First-principles data

silylated α-cristobalite SiO₂(101) (OSiMe3 coverage 2.4 nm⁻², OH coverage 2.4 nm⁻²), band of the antisymmetric Si-C stretch of CH3 bonded to Si (mixed with the rock of CH3 bonded to Si; motion of the slab's own bonds; one mode per cell) at the reacting site before the step O-H* + HfCl4 → O-HfCl3* + HCl, 1.6 nm² cell
functional: GGA-PBEsol
remark: not checked against measurements; one of several forms of this termination; less sure, as it couples to atoms that were held
IR intensity per cell from the dynamic dipole normal to the surface: 0.0 km/mol